Calculated properties

lanthanum orthovanadate [P4/nbm], at 300 kelvin
functional: DFT-r2SCAN
median mean free path of heat carriers: 19 nm
κ-weighted median phonon speed: 2.9 km/s
median relaxation time of heat-carrying phonons: 5.9 ps

weberite-type Ag₂NiAlF₇
functional: r2SCAN+U
net magnetic moment μ: 0.00 μB per atom
lab value: saturation moment per atom = 0.00755 μB (spontaneous moment, extrapolated to 0 K, magnetisation)